Within a search for hops corrected in HSE06 (with a learned potential, which alone relaxed some or all structures), Mg10 Mn3 O16 in #12 (ion: Cu, by: interstitial, directions: 1) is found to have a HSE06 migration barrier of interstitial Cu along the lowest-energy path of 2.43 eV.

rhombohedral LaAlO3 in R-3c (ion: Cu, by: interstitial, directions: 1) was studied in HSE06 (on a learned potential's structures, which DFT didn't relax again where its forces were small, with any size correction from that potential's own relaxations, and in HSE06's lattice), where its HSE06 migration barrier of interstitial Cu along the lowest-energy path equals 1.06 eV.

Ce2 O7 Rh2 in #227 (ion: Cu, by: interstitial, directions: 1) was studied in a search for hops corrected in HSE06 (with a learned potential, which alone relaxed some or all structures), where its HSE06 migration barrier of interstitial Cu along the lowest-energy path equals 1.00 eV.

O9 Si4 Sr1 in #188 (ion: Cu, by: interstitial, directions: 1) was studied in a search for hops corrected in HSE06 (with a learned potential, which alone relaxed some or all structures), where its HSE06 migration barrier of interstitial Cu along the lowest-energy path equals 1.44 eV.